1. GaKRbF5 in Pmmm: DFT-PBEsol (remark: doubtful) hole mass (harmonic mean over directions) 4.086 m_e
2. Pb2AcNaSe2S2 in Imm2: DFT-r2SCAN hole mass (harmonic mean over directions) 0.170 m_e, highest zone-centre vibration of the computed cell 214.3 cm⁻¹, energy of mixing from NaAcPb2S4 and NaAcPb2Se4 in the I4/mmm structure 6.887 meV/atom